First-principles data

Within BEEF-vdW on rescaled rev-vdW-DF2 geometries, one Cl atom filling a single Mo vacancy 1.5 Å beneath the Si-terminated (110) facet of Mo3Si (Cl does not stay on-site when relaxed) (remark: the same calculation in rev-vdW-DF2 missed its lab check on pure metals; metastable, as the impurity lies lower away from the site) is found to have a Cl-for-Mo substitutional energy with μ(Cl) = E(HCl, gas) − ½E(H2, gas) and μ(Mo) = E(solid Mo) per atom of 2.34 eV and a segregation energy relative to the equivalent site 4.1 Å below the surface (negative if this site is favored) of -2.24 eV.

Within PBEsol at r2SCAN's lattice, a complex of interstitial H and a substitutional Ti impurity at the Si site in 4H-SiC (4H polytype, charge -1, Cs symmetry, local vibrational mode: the highest of 3, mainly a stretch of Ti-H) is found to have a harmonic wavenumber of 1668 cm-1.

Within r2SCAN+rVV10//rev-vdW-DF2, CCC adsorbed on the Si-terminated C54 TiSi2(111) surface (remark: the same calculation in rev-vdW-DF2 missed its lab check; the surface itself rearranges) is found to have a ΔE_f [CH4(g)/H2(g) reference] of 5.71 eV.

the gas-phase reaction AlCl2(iPr-amd) → AlCl2 + iPr-amd (iPr-amd: N,N'-diisopropylacetamidinato) was studied in a collision-limit estimate on ωB97M(2)//PBE0-D3(BJ) (remark: not checked against measurements), where its log10 k_∞ (s⁻¹), upper bound, 200 °C equals -38.3, its log10 k_∞ (s⁻¹), upper bound, 300 °C equals -28.0 and its log10 k_∞ (s⁻¹), upper bound, 400 °C equals -20.7.

An O atom (neighbours Ga at 1.81 Å (which has 3 O), Zn at 1.94 Å (4 O), Zn at 1.95 Å (4 O); 2.88 Å from the defect) at an O vacancy (charge +1; the missing O was bonded to 2 Ga and 1 Zn; nearest metals Ga at 1.7 Å, Ga at 1.8 Å, Zn at 3.3 Å, Ga at 3.9 Å and In at 3.9 Å) in underdense amorphous InGaZnO4 of density 5.24 g/cm³ was studied in r2SCAN (remark: a learned potential made the glass; this form is never the stable one in HSE06), where its spin-up minus spin-down s-electron count in the atomic PAW sphere equals 0.005 electrons and its p-projected spin density integrated over the atomic PAW sphere equals 0.050 electrons.

The reaction O-H* + SiH4 → O-SiH3* + H2 (first ligand exchange) on hydroxyl-terminated α-Al2O3(0001), 15.3 bridging OH per nm² (A = 1.37 nm² per surface cell) was studied in RPBE//r2SCAN+rVV10 (remark: r2SCAN+rVV10 missed its lab check on barriers), where its E_a from the adsorbed state equals 1.76 eV, its transition state energy with respect to the isolated reactants equals 1.94 eV, its reverse activation energy from the adsorbed products equals 0.73 eV and its overall activation energy, largest rise from any state to a later one, with desorption included equals 1.94 eV.

The reaction O-H* + Ru(tmm)(CO)3 → O-Ru(CO)3(tmm·H)* (Ru(tmm)(CO)3 = tricarbonyl(trimethylenemethane)ruthenium) at a full inhibitor layer of butylphosphonic acid (bound by BuPO3H2 + OH* → PC4H10O3* + H2O; 3.4 per nm²), less one molecule per cell, on amorphous TiO2 with 4.1 OH/nm² (1.46 nm² supercell, gas pressure 10 Pa) was studied in transition-state theory on r2SCAN+rVV10 (remark: not checked against measurements; a higher saddle may lie on the way; a lower path may exist; from a constrained structure, not a true saddle; one patch of a glass that a learned potential made; the reference layer relaxed to a lower form; with estimated vibrations), where its log10(ν / s⁻¹) of the reaction out of the adsorbed state at 250 °C equals 12.7 and its lg(k/s⁻¹) for the reaction starting from the adsorbed state, 250 °C equals -14.4.

polar orthorhombic (Pca21) HfO2 with Ce on 6.25% of the cation sites, with the dopants filling adjacent cation planes in turn, normal to the polar phase's c axis (stress-free, Hf30Ce2O64 cell, uniform polarization reversal through the tetragonal structure) was studied in r2SCAN (remark: not checked against measurements), where its transition-state energy for polarization switching, relative to the initial polar state equals 68.3 meV per formula unit, its energy of the switched state referenced to the as-built state, dopants staying on the same sites equals 0.0 meV per formula unit and its spontaneous polarization P_s (half the switched charge along c) equals 49.6 μC cm⁻².

a single gas-phase pair of neutral Sr and Rh atoms (lowest electronic state obtained, classical binary collision, repulsive part of the potential only, energy in the centre-of-mass frame) was studied in scalar-relativistic PBE0 (remark: not checked against measurements), where its transport cross section at 100 eV equals 4.53 Å², its transport cross section at 300 eV equals 3.00 Å², its transport cross section at 1000 eV equals 1.72 Å² and its transport cross section at 3000 eV equals 0.900 Å².

Within PBEsol, a (100)-oriented TiO2/ZrO2 superlattice in the rutile structure (repeat unit of 1 + 3 cation layers, cell fully relaxed in P2, parent rutile coordinate system) (remark: not checked against measurements) is found to have a lattice parameter a of 4.782 Å, a lattice parameter b of 4.779 Å, a c lattice parameter of 3.209 Å, a V per formula unit of 36.66 Å3 and a maximum absolute deviation of the lattice angles α, β, γ from 90° of 1.0 degrees.

an isolated pair of neutral Ge and Pt atoms (lowest electronic state found, head-on collision, by centre-of-mass energy) was studied in scalar-relativistic CCSD(T) (remark: not checked against measurements; lacks spin-orbit coupling, which matters here), where its distance of closest approach at 1 eV equals 1.697 Å, its distance of closest approach at 3 eV equals 1.651 Å, its distance of closest approach at 10 eV equals 1.538 Å, its distance of closest approach at 30 eV equals 1.372 Å, its distance of closest approach at 100 eV equals 1.141 Å and its distance of closest approach at 300 eV equals 0.910 Å.

gaseous Pt(MeCp)⁻ (singlet, rearranged, anion of: (methylcyclopentadienyl)platinum) was studied in ωB97X-D3(BJ), where its zero-point energy E_ZP equals 2.979 eV.

The etch step (*Si)SiF3 + HF(g) + HF(g) → *SiH + HF(g) + SiF4(g) (HF breaking the last Si-Si back bond, with a second HF as the proton's relay; once the site has reacted with 2 HF) on Si(100)-(2×1):H with one H on each dimer atom (surface area of 1.18 nm² per cell) was studied in r2SCAN+rVV10, where its difference in zero-point energy between the transition state and the adsorbed state (TS minus adsorbed) equals -0.14 eV, its zero-point vibrational energy correction to the TS energy, with separated reactants as the zero of energy equals 0.01 eV, its ΔZPE for co-adsorbing both reactant molecules prior to reaction equals 0.15 eV and its ZPE correction to the reaction energy (separated reactants → separated products) equals 0.02 eV.

Within r2SCAN+rVV10, the reaction Ru(PhEt)(Et-chd) → Ru(PhEt)* + Et-chd* (Ru(PhEt)(Et-chd) = (1-ethyl-1,4-cyclohexadiene)(ethylbenzene)ruthenium) at a full inhibitor layer of acetylacetone (enol) (bound by Hacac → C5H7O2* + ½ H2; 2.5 per nm²), less one molecule per cell, on Ru(0001) (clean surface) (A = 1.57 nm² per cell) (remark: not checked against measurements; a spectator ligand has slipped on or left its metal; the inhibitors move aside, over an unknown barrier) is found to have an energy change of reaction from isolated reactants to adsorbed products of -1.03 eV.

Within scalar-relativistic MP2, a single gas-phase pair of neutral N and Mg atoms (most stable electronic state found, E = 0 for the dissociated atoms) (remark: not checked against measurements; less sure, as one determinant describes the pair poorly) is found to have an E_int at R = 1.3 Å of 7.380 eV.

Within r2SCAN+rVV10, Ge-doped wurtzite Zn0.67Mg0.33O with Ge on 2.08% of cation sites and charge-compensating vacancies on 2.08% of cation sites (0 GPa, Zn30Mg16GeO48 quasirandom supercell, single configuration) is found to have a ρ of 4.704 g/cm³, an effective polar phonon frequency normal to the c axis of 430 cm-1 and an effective polar phonon frequency along the c axis of 390 cm-1.